DFT results

According to r2SCAN+rVV10, HCl(ads) on clean Pd(111) (coverage 0.95 per nm², reacted: split into Cl (on Pd) and H (on Pd), 1 Cl-H bond opened) has a d_min(Cl_ads-Pd_surf) of 2.39 Å and a d_min(H_ads-Pd_surf) of 1.75 Å.